Computed values

Er1 O4 Ta1 in No. 119
functional: GGA-PBEsol
formation enthalpy: -3.14 eV per atom

Sn5GeSi10 in P2, Ga substituting for Sn (site 2 of 4), 1 in 10
functional: AM05
remark: doubtful: it includes the strain energy of another functional's geometry
substitution energy: -0.10 eV